{"formula": "Cd6S5Se", "sg": "P3m1, no. 156", "case": "-0.8% isotropic strain within the (10-10) plane", "xc": "MACE-MPA-0 (machine-learned potential)", "volume [Å³/atom]": 26.7}